{"compound": "Ba2BiSbO6", "space_group": "C2/m", "method": "DFT-PBEsol", "lowest zone-centre optic mode frequency (negative when imaginary) [cm⁻¹]": 55.80, "ε_∞ (isotropic average)": 5.473, "n_∞ (orientational average)": 2.340}
{"compound": "MnPtCoSn", "space_group": "F-43m, no. 216", "method": "SOGGA11", "lowest zone-centre optic mode frequency (negative when imaginary) [cm⁻¹]": 120.2}
{"compound": "Co2Ni3Al3", "space_group": "P4/mmm, no. 123", "method": "PET-OMat-S (machine-learned potential)", "lowest zone-centre optic mode frequency (negative when imaginary) [cm⁻¹]": 114.1}
{"compound": "KHgS", "space_group": "C2/m, no. 12", "method": "DFT-PBEsol", "lowest zone-centre optic mode frequency (negative when imaginary) [cm⁻¹]": 47.52}
{"compound": "C2H2N2S", "space_group": "Pnma, no. 62", "system": "at p = 8 GPa", "method": "rVV10", "lowest zone-centre optic mode frequency (negative when imaginary) [cm⁻¹]": 27.59}
{"compound": "PbN3Cl", "space_group": "P21/m", "method": "PET-OMAD-S (machine-learned potential)", "lowest zone-centre optic mode frequency (negative when imaginary) [cm⁻¹]": 28.99}
{"compound": "Mn3Se4", "space_group": "Fd-3m", "method": "SevenNet-0 (machine-learned potential)", "remark": "not the ground state", "lowest zone-centre optic mode frequency (negative when imaginary) [cm⁻¹]": 63.00}
{"compound": "CsRhS2", "space_group": "R-3m, no. 166", "method": "PET-OMat-S (machine-learned potential)", "lowest zone-centre optic mode frequency (negative when imaginary) [cm⁻¹]": 60.01}
{"compound": "NaCa3Ta2O9", "space_group": "P-3m1, no. 164", "method": "DFT-PBEsol", "lowest zone-centre optic mode frequency (negative when imaginary) [cm⁻¹]": -197.7}
{"compound": "ordered In0.5Ga0.5P0.25Sb0.75", "space_group": "P-4m2, no. 115", "method": "DFT-PBEsol", "lowest zone-centre optic mode frequency (negative when imaginary) [cm⁻¹]": 39.79}
{"compound": "Ti7P3", "space_group": "P63mc, no. 186", "method": "PET-OMat-S (machine-learned potential)", "lowest zone-centre optic mode frequency (negative when imaginary) [cm⁻¹]": 110.5}
{"compound": "Ta4FeIr3", "space_group": "I4/mmm, no. 139", "method": "DFT-PBEsol", "lowest zone-centre optic mode frequency (negative when imaginary) [cm⁻¹]": 91.69}